| formula | space group | case | method | remark | result |
|---|---|---|---|---|---|
| monoclinic zirconia | P2₁/c | fluorine-lanthanum pair (F_O–La_Zr), charge +1, spin 1/2, on the O site with 3 Zr at a mean 2.09 Å, about C1 symmetry, nucleus: Zr with 7 O at 2.02 to 2.37 Å, 2.12 Å from the atom with the most spin | r²SCAN on HSE06 geometries | a lower, rearranged state exists | C_Q(⁹¹Zr) -45.3 MHz; Voronoi spin population of the atom -0.013 electrons |
| Mg₃Pt | P6₃cm | r2SCAN structure | LAK | - | average carrier speed at the Fermi level 6.73 ×10⁵ m/s |
| Pd in place of one Ni atom 3.4 Å below the ferromagnetic Ni(100) surface | - | - | RPBE on rescaled rev-vdW-DF2 geometries | the same calculation in rev-vdW-DF2 missed its lab check on pure metals | substitution energy of Pd for Ni relative to solid Pd and ferromagnetic bulk Ni 0.19 eV; segregation energy ΔE_seg referenced to a like site 5.2 Å beneath the surface (negative values favour this site) -0.01 eV |
| alpha-alumina | R3̄c | carbon-gallium pair (C_Al–Ga_Al), in its lowest form at each charge | HSE | the supercell may bias an open shell's anisotropy; not checked against measurements | gradient of formation energy against tensile biaxial strain, (001) plane, charge +2, p-type limit (E_F at VBM) 101 meV/%; dE_f/dε for uniaxial stress ∥ [100] (ε > 0 in tension, q = +2, E_F = E_VBM, min. over orientations) 22 meV/%; strain coefficient of the formation energy (tension positive) for uniaxial loading along [100] with free lateral relaxation, most positive over orientations, charge +2, Fermi level at E_V 46 meV/% |